DFT results

Q: What does transition-state theory on r2SCAN+rVV10 (no better than guessing on published processes) give for the initial uptake of MoCl5 after the inhibitor 1-octanethiol (100 Pa; a layer with a one-molecule gap in each cell wherever it stays) on Mo(110) (clean) vs. a-SiO<sub>2</sub> (4.1 OH nm⁻²) (10 Pa precursor partial pressure) (remark: this method missed its lab check on sticking probabilities; first steps on ideal surfaces, not a film's selectivity; one patch of a glass that a learned potential made; the slab has a lower form; this approach missed its lab check on selectivity; uptake on Mo(110) is rough; uptake on SiO2 may be too low)?
A: The log10 of the uptake rate ratio of Mo(110) to SiO<sub>2</sub> at 400 °C is -0.3 and the log10 of the uptake rate ratio of Mo(110) to SiO<sub>2</sub> at 550 °C is -0.3.